First-principles data

Q: What does r2SCAN meta-GGA give for the (110) surface of Ba4SrZn5 in P4/mmm (8.4 Å film)?
A: The vacuum work function is 2.53 eV.

Q: What does MS-PBEl give for a film, in (101) orientation, of intermetallic SrRuGa (approximately 8 Å thick, indexed in the ordered unit cell, with Ge on the outermost Ga sites)?
A: The vacuum work function is 3.55 eV.

Task: estimate the DFT (PBEsol) result for Ag₂CuSbTe₄(100) in I4̄2m (9.3 Å thin film).
Answer: vacuum work function 4.78 eV

Task: estimate the HSE06 hybrid DFT result for the (110) surface of Mg3PtPd in Cmcm (8.8 Å film).
Answer: vacuum work function 3.61 eV

Q: What does HSE06 hybrid DFT give for a film, in (100) orientation, of intermetallic Sc₂Pt₂Ga (approximately 8 Å thick, indexed in the ordered unit cell, with Sn on the outermost Ga sites)?
A: The vacuum work function is 4.29 eV.

Q: What does DFT-LDA give for the (100) surface of SrCaSi4 in I-4m2 (4.3 Å film)?
A: The vacuum work function is 2.87 eV.

Task: estimate the HSE06 hybrid DFT result for a film, in (001) orientation, of intermetallic Ir₂Ni (roughly 12 Å in thickness, a {110} face of the cubic parent, outermost iridium substituted with rhodium).
Answer: vacuum work function 4.14 eV

Q: What does r2SCAN meta-GGA give for intermetallic NbW₂(100) in Cmmm (4.8 Å thin film)?
A: The vacuum work function is 3.91 eV.

Q: What does DFT (PBEsol) give for the (001) surface of Y3Fe4Ga4 in I-43m (3.6 Å film)?
A: The vacuum work function is 4.68 eV.

Q: What does r2SCAN+rVV10 give for a Zr atom occupying a Bi lattice site (ZrBi) in a sheet of Bi₂Sb₂S₃Te₃ (1 out of 4) (remark: doubtful)?
A: The vacuum work function is 4.30 eV.

Task: estimate the r2SCAN meta-GGA result for intermetallic Pt₄Cu₃Sn(100) in I4/mmm (6.0 Å thin film).
Answer: vacuum work function 4.93 eV

Q: What does r2SCAN meta-GGA give for intermetallic Zr₂Co₂Al(100) in Immm (4.0 Å thin film)?
A: The vacuum work function is 4.11 eV.

Task: estimate the r2SCAN meta-GGA result for rutile-type WO₂(101) (4.7 Å thin film).
Answer: vacuum work function 3.90 eV
Experiment gives WO2 (P21/c) a work function of 4.95 eV.

Q: What does r2SCAN+rVV10 give for the (101̄0) facet of vanadium zinc nitride (V₂ZnN) in P6₃/mmc (9.9 Å thin film)?
A: The vacuum work function is 4.22 eV.

Q: What does DFT (PBEsol) give for a film, in (110) orientation, of intermetallic Fr₃Bi (≈10 Å thick, Fr → Cs substitution at the outermost Fr sites)?
A: The vacuum work function is 2.32 eV.

Task: estimate the r2SCAN+rVV10 result for orthorhombic RuB₂(100) (5.7 Å thin film).
Answer: vacuum work function 5.15 eV